When a neutral Au-on-Ni antisite defect (AuNi) in tetragonal MgNiAu₆ in P4/mmm (periodic cell with 32 atoms) is calculated with PBEsol+DMFT, the largest local d moment surviving at long times in the paramagnet is 0.565 Bohr magnetons and the largest instantaneous d-shell magnetic moment is 1.004 Bohr magnetons.

When Al substituting for Ni (site 3 of 5) in SrLaNi10 in Pmmm (1 in 20) is calculated with PBEsol+DMFT, the largest local d moment surviving at long times in the paramagnet is 0.244 Bohr magnetons and the largest instantaneous d-shell magnetic moment is 1.015 Bohr magnetons.

When xifengite (Fe₅Si₃) is calculated with PBEsol+DMFT, the largest local d moment surviving at long times in the paramagnet is 0.898 Bohr magnetons and the largest instantaneous d-shell magnetic moment is 1.914 Bohr magnetons.

We ran PBEsol+DMFT on RhAg2F8 in C2/m and found that its largest local d moment surviving at long times in the paramagnet is 0.872 Bohr magnetons, its largest instantaneous d-shell magnetic moment is 1.400 Bohr magnetons and its m*/m_band is 1.320.

We ran PBEsol+DMFT on the (100) surface of YMn2Si2 in I4/mmm (5.8 Å film) and found that its largest local d moment surviving at long times in the paramagnet is 2.865 Bohr magnetons and its largest instantaneous d-shell magnetic moment is 3.155 Bohr magnetons.

We ran PBEsol+DMFT on a neutral vanadium-on-Ag antisite defect in trigonal V₂PdAgS₄ in P3̄m1 (periodic cell with 32 atoms) and found that its largest local d moment surviving at long times in the paramagnet is 3.502 Bohr magnetons and its largest instantaneous d-shell magnetic moment is 3.599 Bohr magnetons.

We ran PBEsol+DMFT on Nb substituting for Ta in TaSnPtS6 in P1 (1 in 4) and found that its largest local d moment surviving at long times in the paramagnet is 0.192 Bohr magnetons and its largest instantaneous d-shell magnetic moment is 1.639 Bohr magnetons.

We ran PBEsol+DMFT on orthorhombic SrIrNi in Imma and found that its largest local d moment surviving at long times in the paramagnet is 0.174 Bohr magnetons and its largest instantaneous d-shell magnetic moment is 0.983 Bohr magnetons.